Calculated properties

tetragonal Nb5Mo3 (space group P4/mmm, No. 123) / SevenNet-l3i5 (machine-learned potential) (remark: without LO-TO splitting) / top optical phonon: 191 cm-1
cubic Cs2KAlCl6 (space group Fm-3m, No. 225) / rev-vdW-DF2 / volume: 29.9 Å³/atom